First-principles data

1. Ca6SeTe3S2 (C2): r2SCAN+D3(BJ)-ATM average volume per atom 27.8 A^3/atom
2. TaNbCr₄C₄N₂ (Imm2): r2SCAN heat of formation -0.27 eV per atom
3. RhZn (Pm-3m): r2SCAN (remark: without LO-TO splitting) top zone-centre optical mode 228 cm⁻¹
4. CuAgHgSnSe₂Te₂ (C2), +1.6% biaxial strain in the (010) plane, other dimensions held: PET-OMat-S (machine-learned potential) strain energy 4.208 meV atom⁻¹, mean biaxial stress (tension positive) 1.353 GPa
5. MgHg₂ZnTe₄ (P3m1), +3.38% shear strain between [11-20] and [0001]: HSE06 (remark: without LO-TO splitting) top zone-centre optical mode 261 cm⁻¹
6. Ga₂B₄As₃Sb₃ (P3m1), +1% biaxial strain in the (0001) plane: M08-SO calculated band gap E_g 3.01 eV
7. MoVSe₄ (P6̄m2): r2SCAN+rVV10 cell length a 3.318 Å, cell length c 12.96 Å, D_calc 6.219 g/cm³, average nearest-neighbor distance ⟨d_NN⟩ 2.509 Å
8. SrGaSn₃ (I4mm): rev-vdW-DF2 (remark: doubtful: this method may have relaxed the cell to another structure than the given one) heat of formation -0.27 eV per atom
9. PtNiAl₂ (P4/mmm): RPA@r2SCAN energy difference ΔE with respect to the Fm3̄m phase 32.07 meV atom⁻¹
10. MgInGaTe4 (I-4): PET-OMat-S (machine-learned potential) G_Hill 12.96 GPa, Young's modulus (Voigt–Reuss–Hill average) 32.51 GPa, C11 32.77 GPa, C12 16.97 GPa, C13 16.56 GPa, C33 32.95 GPa
11. Na₂YAuI₅Br (P1): PBEsol bulk modulus B 12 GPa
12. KVBr₆ (C2/m): r2SCAN D_calc 3.522 g/cm³, average nearest-neighbor distance ⟨d_NN⟩ 2.560 Å, cell length a 10.19 Å, unit-cell parameter b 7.473 Å, cell length c 8.543 Å, β angle of the conventional unit cell 124.4 °